{"formula": "tetragonal titanium trialuminide", "sg": "I4/mmm, no. 139", "case": "Rh solute, chemical potentials bounded by the elemental phases or spontaneous vacancy formation, competing compounds not considered", "xc": "optB86b-vdW on r2SCAN geometries", "remark": "the same calculation in r2SCAN missed its lab check; this route is in doubt", "equilibrium E_a for Al-vacancy-assisted diffusion from the ground-state site, Ti-rich [eV]": 2.67, "activation energy for Al-vacancy-mediated diffusion at equilibrium under Al-rich conditions, referenced to the most stable site [eV]": 4.71}
{"formula": "cubic platinum dialuminide", "sg": "Fm-3m, no. 225", "case": "Zr solute, chemical potentials bounded by the elemental phases or spontaneous vacancy formation, competing compounds not considered", "xc": "optB86b-vdW on r2SCAN geometries", "remark": "the same calculation in r2SCAN missed its lab check", "equilibrium E_a for Al-vacancy-assisted diffusion from the ground-state site, Pt-rich [eV]": 1.77, "activation energy for Al-vacancy-mediated diffusion at equilibrium under Al-rich conditions, referenced to the most stable site [eV]": 3.10}